Calculated properties

chalcopyrite MgGeAs2, (110) face, thickness t = 6.3 Å / r2SCAN (remark: doubtful: it includes the strain energy of another functional's geometry) / surface energy: 0.7 J m⁻²